{"compound": "Al₂Fe₃Ge", "space_group": "P-3m1", "system": "with the lattice vectors of Fe₃Al₂Si", "method": "GGA-PBEsol", "mean distance to the nearest neighbour [Å]": 2.404, "mean distance from the Ge site to its 8 nearest neighbours [Å]": 2.411}
{"compound": "CoO₇P₂Zn", "space_group": "P1", "method": "GGA-PBEsol", "mean distance to the nearest neighbour [Å]": 1.606, "mean distance from the Co site to its 5 nearest neighbours [Å]": 2.027}
{"compound": "SSe₃Ta₄Zr₄", "space_group": "I4mm", "system": "with the lattice vectors of Ti₄Ta₄Se₃S", "method": "r²SCAN+D3(BJ)", "mean distance to the nearest neighbour [Å]": 2.639, "mean distance from the Zr site to its first shell of neighbours [Å]": 2.891}
{"compound": "Ag₂Zn", "space_group": "I4/mmm", "system": "+2.4% biaxial strain in (100), no Poisson relaxation", "method": "r²SCAN", "mean distance to the nearest neighbour [Å]": 2.786, "shortest distance from Zn to its first shell of neighbours [Å]": 2.786, "longest distance from Zn to its first shell of neighbours [Å]": 2.919}